Simulation summary

Th2NiSi2 (C2/m)
functional: the RPA on the volume (on r2SCAN's orbitals)
V$_{RPA}$: 20.97 Å³ per atom

PrFe$_{4}$B$_{4}$ (P4$_{2}$/n)
functional: r2SCAN
remark: 4f moments left out
magnetic moment per atom: 0.00 μB/atom

Zr3In (Pm-3m)
functional: r2SCAN
D$_{calc}$: 7.24 g/cm³
decomposition energy (negative if stable): -42 meV/atom
E$_{coh}$ per atom: 5.16 eV atom⁻¹
density of states at the Fermi level: 0.70 per eV per atom

cuprous chromite (P6$_{3}$/mmc)
functional: DFT (r2SCAN)
band gap of the r2SCAN starting point for G0W0: 2.05 eV

MnCoGa (I4mm)
functional: PBEsol+DMFT at 600 K with a fixed double counting
spectral weight on magnetic ions normalised to the total at the poorer edge of the DMFT energy gap, assigned 0 if there is no gap or a broad band sets it: 0.00 %

beta-zinc molybdate
functional: r2SCAN+U
modulus of elasticity in shear: 40 GPa
modulus of elasticity: 110 GPa

Bi2Sn3Se6 (Cmcm)
functional: optB86b-vdW
V/N: 28.3 Å³ per atom

(001)-oriented Sc$_{2}$Zn surface (Cmcm)
functional: r2SCAN
work function Φ: 3.53 eV

K$_{2}$Na$_{2}$Gd$_{4}$Nb$_{2}$O$_{13}$ (C2/c)
functional: HSE06
calculated bandgap energy: 5.49 eV

Fe$_{2}$Co$_{2}$Al (R$\bar{3}$m)
functional: r2SCAN
largest local moment: 2.93 μ_B
saturation magnetisation μ_0M_s: 1.61 T
spin polarization ratio at the Fermi energy (absolute value): 2 %
energy of the lowest non-ferromagnetic order relative to the ferromagnetic state: 114 meV per magnetic atom

(13$\bar{1}$)-oriented hexafluoroethane surface (C2/m)
functional: r2SCAN+D4
surface energy per unit area: 0.07 J m⁻²

(100)-oriented BaIn$_{6}$ surface (Cmmm)
functional: r2SCAN
surface energy per unit area: 0.41 J m⁻²

CaPd$_{3}$ (Pm$\bar{3}$m)
functional: r2SCAN
V/N: 17.1 Å³ per atom

Na$_{2}$BaSi$_{2}$O$_{6}$ (P2$_{1}$)
functional: HSE06
calculated min. direct gap: 6.07 eV

(011)-oriented Ba$_{3}$SrO$_{4}$ surface (Amm2)
functional: r2SCAN
surface energy per unit area: 0.42 J m⁻²

ZrTiN (Pmmn)
functional: r2SCAN
magnetic moment per atom: 0.00 μB/atom